First-principles data

- ordered WTe0.25S1.75, atomically thin sheet: DFT (PBEsol) ΔE_f -0.7 eV atom⁻¹
- ordered Zn0.75Cd0.25Te (P-43m): DFT (PBE) ΔE_f -0.5 eV atom⁻¹